Calculated properties

r2SCAN on r2SCAN+rVV10 geometries run on pristine Mo(110), surface Mo atom (bonded to 10 Mo, and to O of the adsorbate; level with the adsorbate-free surface's top heavy atom; one of 3 alike) beside intact adsorbed HCOOH, surface coverage 0.89 nm⁻² finished: Bader charge on Mo in the ground state = 0.23 e, QTAIM charge of Mo in the presence of the core hole, including the hole's charge = -0.20 e